We ran revTPSS on SrGe3Te4 (space group Pm) and found that its harmonic mean of the directional hole effective masses is 0.214 m_0 and its median photon energy of the optical transitions is 2.212 eV. When silica (space group P2₁/c) is calculated with HLE17, the harmonic mean of the directional hole effective masses is 3.843 m_0. We ran LDA on C10H14MgN4O8 (space group P-1) (at 2 GPa) (remark: doubtful) and found that its harmonic mean of the directional hole effective masses is 6.562 m_0. When Ba3ZrTi2O9 (space group Amm2) (at 6 GPa) is calculated with PBEsol (remark: doubtful), the harmonic mean of the directional hole effective masses is 1.318 m_0. We ran rev-vdW-DF2 on C₂H₆Cl₅SeTa (space group Cmc2₁) (external pressure of 0.5 GPa) and found that its harmonic mean of the directional hole effective masses is 5.245 m_0. We ran N12 on Au1 Cs1 O1 (space group Cmcm) (remark: doubtful) and found that its harmonic mean of the directional hole effective masses is 2.004 m_0. We ran MS0 on lonsdaleite silicon (shear strain of +0.75% between the [0001] and [1-100] directions) and found that its harmonic mean of the directional hole effective masses is 0.309 m_0, its strain energy per atom is 0.210 meV/atom and its shearing stress is 0.451 GPa. In the lab, unstrained Si (phase not stated) shows a hole mass of 0.16 m_e (smallest effective mass). We ran LDA+U on Al1 Cr2 O6 Sc1 (space group R3) (remark: doubtful) and found that its harmonic mean of the directional hole effective masses is 2.945 m_0. We ran r2SCAN+rVV10 on H8 N2 S2 Sn4 (space group C2/c) (biaxially strained by +1% in the (001) plane) and found that its harmonic mean of the directional hole effective masses is 2.555 m_0, its strain energy per atom is 0.240 meV/atom and its average in-plane stress (tensile positive) is 0.240 GPa. We ran r2SCAN+SOC on Cs1 S2 Sc1 (space group P6₃/mmc) (external pressure of 1 GPa) and found that its harmonic mean of the directional hole effective masses is 0.672 m_0. We ran rVV10 on chlorine (space group Pbca) (external pressure of 4 GPa) (remark: doubtful: it relaxed to a cell whose proportions differ from the given one's by over 8%) and found that its harmonic mean of the directional hole effective masses is 1.532 m_0. We ran GFN1-xTB (tight binding) on GeSi7 (space group Cm) (-1.6% biaxial strain in the (010) plane) (remark: doubtful: the gap is so narrow that the bands may be inverted) and found that its harmonic mean of the directional hole effective masses is 0.301 m_0. We ran HSE06 on cubic perovskite potassium manganese chloride (external pressure of 1 GPa) and found that its harmonic mean of the directional hole effective masses is 1.055 m_0 and its highest spin magnetic moment among all atomic sites is 4.552 μB. In the lab, KMnCl3 (β, Pnma) at ambient pressure shows an ordered moment of 3.78 μB (for Mn, spiral magnetic structure). We ran AM05 on Be1 Te2 Zn1 (space group Pna2₁) and found that its harmonic mean of the directional hole effective masses is 0.322 m_0. We ran MS-PBEl on Ag1 I6 Na1 (space group P-1) (+1.5% (001) biaxial strain, out-of-plane dimension fixed) (remark: doubtful) and found that its harmonic mean of the directional hole effective masses is 1.073 m_0. We ran LDA on Ag2 O4 Si1 Zn1 (space group I-4) and found that its harmonic mean of the directional hole effective masses is 2.251 m_0. We ran LDA on O6 Pd1 Pt1 Se2 (space group P-1) (uniaxial [001] strain of -2%) and found that its harmonic mean of the directional hole effective masses is 2.133 m_0. When CuSiO3 (space group Pmma) (-1.6% biaxial strain in the (001) plane) is calculated with mBEEF (remark: not the ground state; doubtful), the harmonic mean of the directional hole effective masses is 2.079 m_0. We ran AK13 on Al3 O14 Si2 Ta1 Zn3 (space group P321) (remark: doubtful) and found that its harmonic mean of the directional hole effective masses is 5.632 m_0. We ran r2SCAN+D3(BJ) on S1 Se2 (space group P2₁) and found that its harmonic mean of the directional hole effective masses is 0.974 m_0. When C₆H₁₁NO₂ (space group Pna2₁) (external pressure of 4 GPa) is calculated with rVV10 (remark: doubtful), the harmonic mean of the directional hole effective masses is 1.853 m_0. When Hg1 Mn2 S2 Te1 (space group Imm2) is calculated with HLE16 (remark: not the ground state; doubtful), the harmonic mean of the directional hole effective masses is 0.446 m_0. When bismuth tantalate (space group P2/c) is calculated with PBEsol, the harmonic mean of the directional hole effective masses is 0.882 m_0, the Hill shear modulus is 58.31 GPa, the Young's modulus (Voigt–Reuss–Hill average) is 151.9 GPa, the VRH Poisson's ratio is 0.303 and the speed of sound (longitudinal, polycrystalline) is 4.656 km s⁻¹. We ran PBEsol on Cs2 S1 Sr2 Te2 (space group C2/m) (remark: doubtful) and found that its harmonic mean of the directional hole effective masses is 2.144 m_0.